DFT results

- rhombohedral AuNiO$_{2}$ (gold nickel oxide) (R$\bar{3}$m): AM05 magnetic moment 0.17 μB/atom
- monoclinic GeFBr (C2/m): HSE06 calculated band gap 3.61 eV
- tetragonal LaY$_{3}$Fe$_{4}$C$_{4}$ (lanthanum yttrium iron carbide) (I4mm): PBEsol (remark: without LO-TO splitting) highest zone-center phonon 575 cm-1
- rhombohedral YAl$_{3}$O$_{6}$ (yttrium aluminum oxide) (R$\bar{3}$): PBEsol mean electronic relative permittivity 3.483, long-wavelength refractive index (mean over directions) 1.866, birefringence (extraordinary less ordinary index) -0.114